DFT results

polar orthorhombic (Pca21) HfO2 with Se on 3.12% of the anion sites, stress-free, Hf32O62Se2 cell, single domain, axis 1 the long one and 3 along the polarization as counted from fluorite by r2SCAN+rVV10 (remark: not checked against measurements) => e33 -1.64 C/m2, e31 -1.31 C/m2, e32 -1.85 C/m2, e15 -0.21 C/m2, e24 0.59 C/m2